Calculated properties

PBE+U predicts that Cu2NiI6O18 (space group P-1, No. 2) has a volume of 19 Å^3/atom.

PBE gives zirconium cobalt arsenide (Zr2Co12As7) (space group P-6, No. 174) a volume of 13 Å^3/atom.

PBEsol gives CdZn5SeTe5 (space group P3m1) (+2.4% biaxial strain in the (11-20) plane) a unit-cell parameter a of 4.332 Å, a lattice parameter c of 21.71 Å, a density ρ of 5.560 g/cc, an average nearest-neighbor distance ⟨d_NN⟩ of 2.621 Å, a minimum distance from Cd to its nearest neighbors of 2.768 Å and a first-shell Cd bond distance (max.) of 2.831 Å.

r²SCAN predicts that GeSi4 (space group Cm) (remark: doubtful: it includes the strain energy of another functional's geometry) has a formation energy from the elements of 0.0 eV per atom.